Calculated properties

Compound & Space group & Case & Functional & Remark & Result \\
\hline
single Ag atom inserted into an organosilicate glass network (SiCOH) with a 2:3 ratio of methyl groups to Si atoms & - & net charge +1, mean of the cells & DFT (r2SCAN) & not checked against measurements; the glass is a bond-switching model & E$_m$ (10 Å, from lowest-energy site) 0.72 eV \\
isolated slab with 6 metal-atom layers built from bulk P42/nmc ZrO$_2$ in the (001) orientation & - & indexed with a = 3.6 Å, b = 3.6 Å, c = 5.2 Å, coverage of 2 HCl per 26 Å² on each surface & HSE06 on r²SCAN+rVV10 geometries & not checked against measurements; the bare film is only metastable & [E(slab + n HCl) − E(bare slab) − n E(HCl)]/n -1.098 eV \\
amorphous In-Zn-O with In:Zn = 2:1 & - & O atom (bonded to 3 In at 2.08 to 2.17 Å), undefected host, quenched structure no. 7 & LAK on r²SCAN geometries & such values missed their lab check; a learned potential made the glass & ¹⁷O C_Q 5.21 MHz \\
Si0.5Ge0.5(100)-(2×1), with one H on each dimer atom & - & band of the bend of GeH bonded to Ge and two Si (2 modes per cell) at the reacting site after the step Si-H* + Hf(NEtMe)4 → Si-Hf(NEtMe)3* + HNEtMe, 1.2 nm² cell & r²SCAN+rVV10 & one random arrangement of the alloy; the product may have lower forms & ω$_{harm}$ (lowest mode of the band) 560 cm⁻¹; harmonic frequency ω of the band's highest-frequency mode 573 cm⁻¹ \\
Os & P6$_3$/mmc, #194 & bound vacancy–carbon pair, C adjacent to 5 Os, including the cost of creating the vacancy, diamond as the carbon source & PBEsol on rescaled r²SCAN geometries & not checked against measurements & solution energy without ZPE correction 4.80 eV \\
one H atom on free-standing monolayer h-BN with a single N vacancy & - & the relaxed defect's two sides differ, and one is called the upper & rev-vdW-DF2 on r²SCAN+rVV10 geometries & barely checked against measurements & binding energy at the most stable site (relative to the free atom, positive if bound) 4.10 eV; energy relative to ½ H$_2$, at its deepest site -1.68 eV; relative stability vs an adatom on the pristine sheet at the deepest site (negative = more stable) -4.03 eV \\
bare (100) surface of ZrN & - & ordered monolayer of the amine C18H39N (R-NH2 → RNH2*, R = octadecyl) & rev-vdW-DF2 & not checked against measurements; a small difference, which magnifies errors & grafting energy per additional molecule between grafting densities of 3.18 and 3.82 nm⁻² (negative = favourable) -2.5 eV; grafting energy per additional molecule between grafting densities of 3.82 and 4.77 nm⁻² (negative = favourable) -1.8 eV \\
alpha-quartz SiO$_2$ & P3$_2$21, #154 & nearest-neighbor $\mathrm{Ge_{Si}}$–$\mathrm{V_{O}}$ pair, lowest-energy configuration for each charge state & DFT (r2SCAN) & not checked against measurements & algebraically smallest eigenvalue of P$_{ij}$, the elastic dipole tensor, in the 0 charge state (positive if the crystal expands) -8.1 eV; median of the three elastic dipole tensor eigenvalues for the defect with charge 0 (positive when the crystal tends to expand) 0.8 eV; highest principal component of the elastic dipole tensor, P$_{max}$ (charge state 0, positive for expansion of the host) 2.4 eV \\